PBEsol predicts that vacancies created by randomly removing Si atoms in tungsten silicide WSi2 (space group I4/mmm) (12.2 defects per 100 lattice sites, i.e. 18% of the Si sublattice) (remark: a cell changed shape, which a film might not allow) has a minimum W–W nearest-neighbor distance of 2.52 Å, a minimum W–Si nearest-neighbor distance of 2.47 Å and a minimum Si–Si nearest-neighbor distance of 2.44 Å.